DFT results

According to PBE+D3(BJ), Al6P3Sb2As in C2 (remark: doubtful: it includes the strain energy of another functional's geometry) has an energy of mixing from Al2PSb and Al2PAs in the P-4m2 structure of 4.649 meV/atom.